Q: What does PBEsol ΔSCF on r2SCAN+rVV10 geometries give for an O atom (bonded to C, and to 2 Mo of the surface) of intact adsorbed butanal on Mo(110), with half a layer of O in threefold hollows (2×1) (coverage 0.89 per nm²) (remark: its lab check passed, but had no case like this)?
A: The core-level O 1s binding energy (from the Fermi level, calibrated to one measured line) is 531.38 eV.

Q: What does r2SCAN+rVV10 give for the reaction O-H* + hexyne → O-(hexyne·H)* (hexyne = 3-hexyne) on OH-terminated amorphous TiO2 (4.1 OH nm⁻²) (supercell area of 1.46 nm²) (remark: one patch of a glass that a learned potential made; the saddle may be that of another motion)?
A: The Bader charge of the reacting H atom at the transition state is 0.30 e.

Task: estimate the PBEsol result for wurtzite Al0.67Sc0.33N with Y on 16.7% of the cation sites ((0001) film at -3% biaxial strain, one quasi-random Al24Sc16Y8N48 cell, single domain) (remark: the same calculation in r2SCAN+rVV10 missed its lab check).
Answer: piezoelectric constant d33,f of a clamped film (along its normal) 11.01 pm/V

Q: What does HSE06+rVV10 on r2SCAN+rVV10 geometries give for Li single atom + V_Se(top) in free-standing 1T-HfSe2 monolayer (remark: the same calculation in r2SCAN+rVV10 missed its lab check; a site away from the opening is lower)?
A: The binding energy (at its deepest site, against the free atom, positive if bound) is 2.38 eV and the energy relative to an adatom on the pristine sheet (at its deepest site) is 0.25 eV.

Q: What does r2SCAN give for an O atom (bonded to 1 In, 1 Ga and 2 Zn; 2.72 Å from the defect) at interstitial H (charge -1; as H on metal; nearest metals Zn at 1.8 Å, In at 2.0 Å, Ga at 2.8 Å, Ga at 3.1 Å and In at 3.2 Å) in amorphous form of InGaZnO4 (remark: not checked against measurements; a learned potential made the glass; usually not the lowest form at this charge; without the cell's charged background, about 0.2 eV higher per unit of positive charge; with the core hole its sign may differ)?
A: The initial-state O 1s binding-energy shift (relative to its element's mean in the defect-free film) is 0.27 eV and the initial-state O 1s binding-energy shift (relative to the same atom without the defect) is 0.15 eV.

Task: estimate the HSE06 on r2SCAN geometries result for a Zn atom (bonded to 4 O; 3.43 Å from the defect) at an O vacancy (charge 0; the missing O was bonded to 1 Ga and 2 Zn; nearest metals Ga at 1.5 Å, Zn at 1.7 Å, Zn at 1.7 Å, Zn at 3.4 Å and Zn at 3.4 Å) in a-In–Ga–Zn–O with cation ratio In:Ga:Zn = 1:1:4 (remark: such values missed their lab check; a learned potential made the glass).
Answer: quadrupole coupling C_Q of ⁶⁷Zn 23.5 MHz

Task: estimate the r2SCAN+rVV10 result for the band of the twist of NH2 bonded to Hf and Si (mixed with the wag of NH2 bonded to Hf and Si; the higher in wavenumber of 2 such; one mode per cell) at the reacting site after the step N-HfCl3* + NH3 → N-HfCl2(NH2)* + HCl (earlier: HfCl4 binds at N-H and loses Cl as HCl) on β-Si3N4(0001) with 6.0 NH2/nm² and 6.0 NH/nm² (simulation cell of 1.5 nm²) (remark: not checked against measurements; the product may have lower forms).
Answer: infrared intensity (per cell, field normal to the surface) 21 km/mol

Task: estimate the r2SCAN on r2SCAN+rVV10 geometries result for a Cl atom (bonded to Ti, and to Hf of the surface; one of 2 alike) of intact adsorbed TiCl4 on hydroxylated monoclinic HfO2(-111) surface (2.3 terminal OH/nm², 2.3 bridging OH/nm²) (θ = 0.76 nm⁻²) (remark: a bond of the surface opens).
Answer: Bader charge of Cl (ground state) -0.66 e, Bader charge of Cl (with the core hole, counting its charge) 0.02 e, adsorbate's gain of Bader electrons with the core hole (which overstates the charge transfer) 0.20 and range of the initial-state Cl 2p3/2 shifts over the like atoms (highest less lowest) 0.07 eV

Q: What does r2SCAN on HSE06 geometries give for the point defect Si_Al in w-AlN (charge 0, spin 1/2, about Cs symmetry, nucleus: N with 1 Si at 1.80 Å and 3 Al at 1.90 to 1.94 Å, 1.8 Å from the atom with the most spin, mean of 2 alike) (remark: this charge is never the stable one)?
A: The quadrupole coupling eQVzz/h of ¹⁴N is 0.92 MHz and the net spin on the atom (in its Voronoi cell) is 0.073 electrons.

Task: estimate the r2SCAN+rVV10//rev-vdW-DF2 result for the reaction HCOOH* → HCO* + OH* on Ru(0001) precovered with 1.3 (EtCp) per nm² (A = 1.59 nm²) (remark: not checked against measurements; an adsorbed state may be short-lived).
Answer: reaction energy (each species adsorbed separately) -0.80 eV

Task: estimate the r2SCAN+rVV10 result for a short-circuited Pt(001)/BaTiO3(001)/Pt(001) capacitor with a tetragonal P4mm film (17 cation layers, TiO2-terminated, -3% biaxial strain, fcc Pt strained to match the film, abrupt interfaces, single domain) (remark: not checked against measurements; a band edge is near the Fermi level in r2SCAN+rVV10, so carriers may spill into the film).
Answer: out-of-plane electric field in the film (negative if it opposes the polarization) -1.8 MV/cm

Q: What does ωB97M-V/SMD//B3LYP-D4 give for the aqueous cleavage of the Si-C bond of Si(OH)3-CH3 (a cluster model of a low-k organosilicate) by HF (3 further explicit waters, etchant at 1 mol/L, associative path) (remark: this method missed its lab check)?
A: The gas-phase electronic part of the Gibbs energy barrier at 25 °C is 101.7 kJ/mol, the continuum solvation part of the Gibbs energy barrier at 25 °C is 3.5 kJ/mol, the zero-point part of the Gibbs energy barrier at 25 °C is 4.1 kJ/mol, the thermal enthalpy part of the Gibbs energy barrier at 25 °C is -2.5 kJ/mol and the entropic (-TΔS) part of the Gibbs energy barrier at 25 °C is 54.2 kJ/mol.

Task: estimate the r2SCAN on PBEsol geometries result for antisite mixing between the sublattices of CuAl in C2/m (LRO parameter 0.90, ordered = 1, random = 0).
Answer: density of states at the Fermi level 0.20 states/(eV atom) and energy above the perfect crystal 0.031 eV/atom

Task: estimate the HSE06 result for S on O's site in alpha-quartz SiO2 in P3221 (in its lowest form at each charge) (remark: the supercell may bias an open shell's anisotropy; not checked against measurements).
Answer: transition level above the valence band top at a hydrostatic volume change of -1.5% (+1/0) 1.537 eV, transition level above the valence band top at a hydrostatic volume change of +1.5% (+1/0) 1.482 eV, transition level above the valence band top at -2% biaxial strain in the (001) plane (+1/0) 1.589 eV, transition level above the valence band top at +2% biaxial strain in the (001) plane (+1/0) 1.408 eV, transition level above the valence band top at -1% strain under uniaxial stress along [100] in the most favourable orientation (+1/0) 1.531 eV and transition level above the valence band top at +1% strain under uniaxial stress along [100] in the most favourable orientation (+1/0) 1.484 eV

Task: estimate the rev-vdW-DF2 result for the conversion of adsorbed AlH(CH3)2F and adsorbed TaF4 into adsorbed Al(CH3)2F and adsorbed TaHF4 on Al-terminated Al3Ta(110) (remark: this method missed its lab check; no saddle, as the path falls straight to the products).
Answer: energy of the proposed path's top above the separately adsorbed reactants 0.35 eV

Task: estimate the ωB97M-V without VV10//ωB97X-D3(BJ) result for gaseous Ti(NH2)2(NMe2)2 (name: diamidobis(dimethylamido)titanium) (remark: not checked against measurements).
Answer: mean static electronic polarizability 19.6 Å³